Computed values

compound	theory	remark	result
Co$_2$FeAl (110) [Fm-3m]/silicon triboride (110) [Imma] Schottky contact	r²SCAN+rVV10 with HSE06 band edges	this method failed a lab check: a barrier's change between two metals on one substrate	E$_c$ − E$_F$ at the interface 0.91 eV; E$_F$ − E$_v$ at the interface 1.28 eV
zinc sulfide (110) [F-43m] with an iridium (110) [Fm-3m] overlayer	r²SCAN+rVV10	this method failed a lab check: work of separation	work of separation W$_{sep}$ 2.63 J/m²
Pmmn RuB2(110) on F-43m GaN(110)	r²SCAN+rVV10	-	shortest distance across the interface 1.51 angstrom; dipole potential step across the interface 0.94 eV
junction between Al$_{0.875}$In$_{0.125}$N and Ga$_{0.75}$Al$_{0.25}$N on a (0001) ZnO substrate	HSE06 + spin-orbit coupling	-	conduction band lineup (Ga0.75Al0.25N measured from Al0.875In0.125N) -0.404 eV; computed energy gap of Al0.875In0.125N 4.152 eV; computed energy gap of Ga0.75Al0.25N 3.445 eV
titanium hydride (101) [I4/mmm]/aluminum nitride (11-20) [P6$_3$mc] Schottky contact	r²SCAN+rVV10 with HSE06 band edges	this method failed a lab check: a barrier's change between two metals on one substrate	E$_c$ − E$_F$ at the interface 2.37 eV; E$_F$ − E$_v$ at the interface 3.27 eV
Ir$_3$Be in contact with hafnium oxide	r²SCAN with HSE06 band edges	a learned potential made the glass; doubtful	E$_F$ − E$_v$ at the interface 3.403 eV
Mg3Re on amorphous SiO2	r²SCAN with HSE06 band edges	a learned potential made the glass; doubtful	E$_F$ − E$_v$ at the interface 5.952 eV
PdCu on AlGaN2(000-1)	r²SCAN	-	γ$_{int}$ 1.68 J/m²